{"compound": "CuMnTi2", "space_group": "#225", "method": "r2SCAN meta-GGA", "magnetic moment [μB per atom]": 0.00}
{"compound": "K2MnU2Se6", "space_group": "C2/m", "method": "r2SCAN+rVV10", "states at Fermi level with spin-orbit coupling [per eV per atom]": 0.24}
{"compound": "HfZr2As2", "space_group": "P4/mbm", "method": "r2SCAN meta-GGA", "mean Bader charge (Hf) [e]": 0.83, "mean Bader charge (Zr) [e]": 1.28, "mean Bader charge (As) [e]": -1.69}
{"compound": "Co2Ga3IrZr3", "space_group": "#189", "method": "r2SCAN meta-GGA", "quadrupole coupling size (Co) [MHz]": 92.0, "highest NQR line (Co) [MHz]": 19.7, "field gradient Vzz (Ga) [×10²¹ V/m²]": 3.82, "field gradient's asymmetry (Ga)": 0.03, "quadrupole coupling size (Ga) [MHz]": 15.8, "highest NQR line (Ga) [MHz]": 7.90}
{"compound": "CuInS3Ti", "space_group": "#63", "method": "r2SCAN meta-GGA", "sunlight absorbed by an opaque piece [%]": 58, "daylight through a 10 nm film [%]": 38, "width of hyperbolic range [eV]": 0.00, "mean interband ε2 from 800 to 2500 nm": 12}
{"compound": "GeHfSe4", "space_group": "#36", "method": "r2SCAN+rVV10", "hole density of states mass [m_e]": 0.59, "effective density of valence states at 300 K [per cm³]": 1.1e+19, "distance to the next valence band [eV]": 0.65}
{"compound": "C6H9BrN2O6P2", "space_group": "P-1", "method": "r2SCAN+rVV10", "nearest neighbours (H–O) [Å]": 1.01, "nearest neighbours (H–N) [Å]": 1.02, "nearest neighbours (C–H) [Å]": 1.08, "nearest neighbours (C–N) [Å]": 1.34, "nearest neighbours (C–C) [Å]": 1.37, "nearest neighbours (P–O) [Å]": 1.49}
{"compound": "CaIr2SiTi", "space_group": "#119", "method": "r2SCAN meta-GGA", "shear modulus [GPa]": 37.9, "Young's modulus [GPa]": 105, "Poisson ratio": 0.38, "density [g/cm³]": 9.26, "hydrostatic bulk modulus [GPa]": 145, "universal anisotropy index": 0.72}
{"compound": "MgMnO8Pa2", "space_group": "#5", "method": "r2SCAN meta-GGA", "energy above hull [meV/atom]": 48, "cohesive energy [eV/atom]": 6.59, "density [g/cm³]": 7.95, "formation energy with spin-orbit coupling [eV/atom]": -3.237}
{"compound": "AuIn2La", "space_group": "#63", "method": "r2SCAN meta-GGA", "resistivity times mean free path along worst axis [×10⁻¹⁶ Ω m²]": 31.8}
{"compound": "dinickel boride (Ni2B)", "space_group": "#12", "method": "r2SCAN meta-GGA", "elastic constant (C44) [GPa]": 147, "elastic constant (C55) [GPa]": 103, "elastic constant (C66) [GPa]": 102, "elastic constant (C15) [GPa]": 23.8, "elastic constant (C25) [GPa]": -11.0, "elastic constant (C35) [GPa]": -12.2}
{"compound": "Sr2BiPuO6", "space_group": "C2/m", "method": "r2SCAN meta-GGA", "nearest neighbours (Pu–O) [Å]": 2.14, "nearest neighbours (Bi–O) [Å]": 2.32, "nearest neighbours (Sr–O) [Å]": 2.50}